Sr2MnO3F [P4/nmm], (100) surface, 3.8 Å film by optB88-vdW (remark: not the ground state) -> highest spin moment of any atom 3.497 Bohr magnetons
Mg2SeI2 [P-3m1], sheet, 2 layers by SevenNet-l3i5+D3(BJ) (machine-learned potential) -> cleavage energy 0.24 J m-2
La2PdCuGe2 [P-6m2, No. 187], Si_Ge (next to 3 Pd), Si doping level: 25% by AM05 -> density of states within about 0.4 eV of the Fermi energy 0.663 states/eV per atom
V3Pd5 [Cmmm, No. 65] by HSE12s -> density of states within about 0.4 eV of the Fermi energy 0.712 states/eV per atom
Zr5Zn4Ga [P4/mmm, No. 123] by LDA -> computed Eg 0.00 eV
Ta5NbW6 (001) surface [Immm, No. 71], 20.4 Å thick layer by MS-PBEl (remark: doubtful: it includes the strain energy of another functional's geometry) -> γ_surf 3.08 J m-2
Sr3RuO5 [Immm] by PBEsol -> computed Eg 0.00 eV
Cu2GeS3 (100) surface [Cmc21, No. 36], 11.0 Å thick layer by PBEsol -> ionization potential (IP) 4.98 eV